Rb2Pu2ZrS6 (C2/m) / r²SCAN+rVV10 shifted to the HSE06 gap / refractive index (589 nm, nearly ⊥ ab plane): 2.14 / refractive index at 589 nm for light polarized at 23° to a: 2.58 / n (λ = 589 nm, E at 23° to b): 2.68
Na5BiTe4 (Immm) / r²SCAN+rVV10 shifted to the HSE06 gap / refractive index at 589 nm for light polarized along a: 3.56 / refractive index at 589 nm for light polarized along b: 3.42 / real part of the refractive index for E ∥ c at 589 nm: 3.18
Rb2CdZn2Se4 (C2/m) / r²SCAN+rVV10 shifted to the HSE06 gap / refractive index (589 nm, nearly ⊥ ab plane): 2.38 / refractive index at 589 nm for light polarized at 9° to a: 2.46 / refractive index at 589 nm for light polarized along b: 2.49
Fr2CeAg2Te4 (C2/m) / r²SCAN+rVV10 shifted to the HSE06 gap / refractive index at 589 nm for light polarized almost perpendicular to the bc plane: 2.80 / index of refraction at 589 nm for light polarized 9° from the c-axis: 2.80 / refractive index at 589 nm for light polarized along b: 2.96
BaPtV2O8 (P-3) / r²SCAN shifted to the HSE06 gap / ordinary refractive index at 589 nm: 2.27 / real part of the refractive index for E ∥ c at 589 nm: 2.23
C18H14Cl2PdS2 (P-1) / r²SCAN+rVV10 shifted to the HSE06 gap / refractive index at 589 nm for light polarized at 43° to a: 1.90 / n (λ = 589 nm, E at 39° to b): 1.92 / index of refraction at 589 nm for light polarized 27° from the c-axis: 2.03
Sn3(AsO4)F3 (R3) / r²SCAN shifted to the HSE06 gap / ordinary refractive index at 589 nm: 1.91 / real part of the refractive index for E ∥ c at 589 nm: 1.93
Ca2Mg2As3 (C2/m) / r²SCAN shifted to the HSE06 gap / refractive index at 589 nm for light polarized at 22° to a: 3.21 / refractive index at 589 nm for light polarized along b: 3.25 / index of refraction at 589 nm for light polarized 58° from the c-axis: 3.82
AcAgF4 (P4/mmm) / r²SCAN shifted to the HSE06 gap / ordinary refractive index at 589 nm: 1.59 / real part of the refractive index for E ∥ c at 589 nm: 1.58
RbNaCu2I4 (I222) / r²SCAN+rVV10 shifted to the HSE06 gap / refractive index at 589 nm for light polarized along a: 2.01 / refractive index at 589 nm for light polarized along b: 1.97 / real part of the refractive index for E ∥ c at 589 nm: 1.96
CaMgHgF6 (P42nm) / r²SCAN shifted to the HSE06 gap / ordinary refractive index at 589 nm: 1.51 / real part of the refractive index for E ∥ c at 589 nm: 1.53
Na2MnSi2O6 (Pnnm) / r²SCAN+U shifted to the HSE06 gap / refractive index at 589 nm for light polarized along a: 1.64 / refractive index at 589 nm for light polarized along b: 1.64 / real part of the refractive index for E ∥ c at 589 nm: 1.63
Ag2NiTi2Se6 (P-31m) / r²SCAN shifted to the HSE06 gap / ordinary refractive index at 589 nm: 3.52 / real part of the refractive index for E ∥ c at 589 nm: 3.57
Na4Y3BiS8 (R-3m) / r²SCAN shifted to the HSE06 gap / ordinary refractive index at 589 nm: 2.54 / real part of the refractive index for E ∥ c at 589 nm: 2.36
AuSe2O5 (C2/c) / r²SCAN+rVV10 shifted to the HSE06 gap / index of refraction at 589 nm for light polarized 5° from the c-axis: 4.59 / refractive index at 589 nm for light polarized almost perpendicular to the bc plane: 2.28 / refractive index at 589 nm for light polarized along b: 2.46
K2Y4Cu4S9 (C2/m) / r²SCAN shifted to the HSE06 gap / refractive index at 589 nm for light polarized at 21° to a: 2.59 / refractive index at 589 nm for light polarized along b: 2.62 / index of refraction at 589 nm for light polarized 41° from the c-axis: 2.76